Simulation summary

α-cristobalite SiO2(101) with 4.9 single silanols per nm², band of the bend of CH bonded to two C and Hf (mixed with the C-C stretch of CH bonded to two C and Hf; the 3rd highest in wavenumber of 6 such; 4 modes per cell) at the reacting site after the step O-H* + HfCp2Cl2 → O-Hf(C5H5)2Cl* + HCl, 1.6 nm² cell by r2SCAN+rVV10 (remark: not checked against measurements; the product may have lower forms) → infrared intensity (per cell, field normal to the surface) 3.8 km/mol